formula  system  theory  remark  result
a-InGaZnO4 (6.9 OH/nm²)  C atom (in C4H10Al; bonded to 2 H, C and Al; C-C 1.53 Å, C-Al 1.97 Å) of reacted AlEt3 (split into C4H10Al (on O) and C2H5 (on Ga)), areal coverage of 0.86 per square nanometer  HSE06 ΔSCF on r2SCAN+rVV10 geometries  its lab check passed, but had no case like this; one small patch, and a learned potential made the glass; the surface is metastable, as it has a lower form; other products may be lower  BE(C 1s) relative to E_vac of the surface prior to adsorption (single-line experimental calibration) 288.41 eV
SiO2(101) (α-cristobalite, 4.9 F/nm²)  etch step (*O)3SiF + H2O(g) → (*O)2SiF(OH) + *OH (H2O breaking the Si-O back bond), 1.63 nm² surface cell  transition-state theory on rev-vdW-DF2//r2SCAN+rVV10  r2SCAN+rVV10 missed its lab check on barriers  base-10 logarithm of the reaction rate in s⁻¹ per unoccupied site, starting from the gaseous reactant at 1 Torr and 25 °C -12.9; base-10 logarithm of the reaction rate in s⁻¹ per unoccupied site, starting from the gaseous reactant at 1 Torr and 250 °C -6.5; base-10 logarithm of the reaction rate in s⁻¹ per unoccupied site, starting from the gaseous reactant at 1 Torr and 600 °C -2.9; log10 of the forward rate constant (s⁻¹) at 25 °C, starting from the adsorbed reactant -7.4; log10 of the forward rate constant (s⁻¹) at 250 °C, starting from the adsorbed reactant 0.5